* CdO₀.₀₆₈Se₀.₉₃₂ (P6₃mc), random alloy: r2SCAN+rVV10 mean nearest neighbour distances (Cd–Se) 2.64 Å, mean nearest neighbour distances (Cd–O) 2.24 Å
* Mn₀.₅V₀.₅B₂ (P6/mmm), random alloy: r2SCAN mean nearest neighbour distances (V–B) 2.30 Å, mean nearest neighbour distances (Mn–B) 2.30 Å
* V₀.₃₇₅Ti₀.₆₂₅O₂ (Pbca), random alloy: r2SCAN mean nearest neighbour distances (Ti–O) 1.96 Å, mean nearest neighbour distances (V–O) 1.94 Å
* Y₀.₇₅Gd₀.₂₅VO₃ (Pnma), random alloy: r2SCAN+U mean nearest neighbour distances (Gd–O) 2.45 Å, mean nearest neighbour distances (Y–O) 2.43 Å
* LaV0.375Y0.625O3 (Pnma), random alloy: r2SCAN+U mean nearest neighbour distances (V–O) 2.06 Å, mean nearest neighbour distances (Y–O) 2.24 Å
* MgSe₀.₂₅Te₀.₇₅ (P6₃mc), random alloy: r2SCAN+rVV10 mean nearest neighbour distances (Mg–Te) 2.78 Å, mean nearest neighbour distances (Mg–Se) 2.60 Å
* Co₂FeGa₀.₅Si₀.₅ (Fm3̄m), random alloy: r2SCAN mean nearest neighbour distances (Co–Ga) 2.46 Å, mean nearest neighbour distances (Co–Si) 2.41 Å
* InDyO₃ (Ia3̄), random alloy: r2SCAN mean nearest neighbour distances (In–O) 2.21 Å, mean nearest neighbour distances (Dy–O) 2.27 Å
* Gd₀.₁₆₇Ga₁.₈₃₃O₃ (C2/m), random alloy: r2SCAN mean nearest neighbour distances (Ga–O) 1.95 Å, mean nearest neighbour distances (Gd–O) 2.22 Å
* Ca₀.₈₇₅Sr₀.₁₂₅V₃O₇ (Pnma), random alloy: r2SCAN+U mean nearest neighbour distances (Sr–O) 2.52 Å, mean nearest neighbour distances (Ca–O) 2.41 Å
* Zr0.25Hf0.75O2 (P21/c), random alloy: r2SCAN mean nearest neighbour distances (Zr–O) 2.16 Å, mean nearest neighbour distances (Hf–O) 2.15 Å
* C0.969Si0.031 (Fd-3m), random alloy: r2SCAN mean nearest neighbour distances (C–C) 1.56 Å, mean nearest neighbour distances (C–Si) 1.74 Å
* Zr₀.₁Ti₀.₉S₃ (P2₁/m), random alloy: r2SCAN+rVV10 mean nearest neighbour distances (Ti–S) 2.52 Å, mean nearest neighbour distances (Zr–S) 2.62 Å
* Pb₀.₂₅₇Ge₀.₇₄₃Te (R3m), random alloy: r2SCAN+rVV10 mean nearest neighbour distances (Ge–Te) 3.07 Å, mean nearest neighbour distances (Pb–Te) 3.21 Å
* Cu2Cd0.917Zn0.083GeSe4 (I-42m), random alloy: r2SCAN mean nearest neighbour distances (Cd–Se) 2.66 Å, mean nearest neighbour distances (Zn–Se) 2.50 Å
* Fe0.75Mn0.25Pt (P4/mmm), random alloy: r2SCAN (remark: One of its two starts of the spins gave no result, and may have been far lower, so its energies are only upper limits) mean nearest neighbour distances (Fe–Fe) 2.73 Å, mean nearest neighbour distances (Fe–Mn) 2.85 Å, mean nearest neighbour distances (Fe–Pt) 2.69 Å, mean nearest neighbour distances (Mn–Mn) 2.88 Å, mean nearest neighbour distances (Mn–Pt) 2.69 Å
* Ge0.943Pb0.057Te (R3m), random alloy: r2SCAN+rVV10 mean nearest neighbour distances (Ge–Te) 3.03 Å, mean nearest neighbour distances (Pb–Te) 3.18 Å
* Ni0.5Mn0.5O (Fm-3m), random alloy: r2SCAN+U mean nearest neighbour distances (Ni–O) 2.13 Å, mean nearest neighbour distances (Mn–O) 2.19 Å
* MnMg₀.₅Al₀.₅Ge (P4/nmm), random alloy: r2SCAN mean nearest neighbour distances (Mn–Al) 2.77 Å, mean nearest neighbour distances (Mn–Mg) 2.91 Å, mean nearest neighbour distances (Al–Ge) 2.79 Å, mean nearest neighbour distances (Mg–Ge) 2.82 Å
* Pb0.933Sn0.067Se (Fm-3m), random alloy: r2SCAN+rVV10 mean nearest neighbour distances (Pb–Se) 3.07 Å, mean nearest neighbour distances (Sn–Se) 3.02 Å
* Mn5Si2.25Ge0.75 (P63/mcm), random alloy: r2SCAN mean nearest neighbour distances (Mn–Si) 2.50 Å, mean nearest neighbour distances (Mn–Ge) 2.54 Å, mean nearest neighbour distances (Si–Si) 2.80 Å, mean nearest neighbour distances (Si–Ge) 2.84 Å, mean nearest neighbour distances (Ge–Ge) 2.88 Å
* YCo₀.₅Ge₀.₅ (Cmcm), random alloy: r2SCAN mean nearest neighbour distances (Ge–Ge) 2.59 Å, mean nearest neighbour distances (Ge–Co) 2.53 Å, mean nearest neighbour distances (Co–Co) 2.25 Å
* Zr₀.₆₃Hf₀.₃₇Se₂ (P3̄m1), random alloy: r2SCAN+rVV10 mean nearest neighbour distances (Hf–Se) 2.67 Å, mean nearest neighbour distances (Zr–Se) 2.69 Å
* Fe1.5Ti0.5O3 (R-3c), random alloy: r2SCAN+U mean nearest neighbour distances (Fe–O) 2.07 Å, mean nearest neighbour distances (Ti–O) 1.99 Å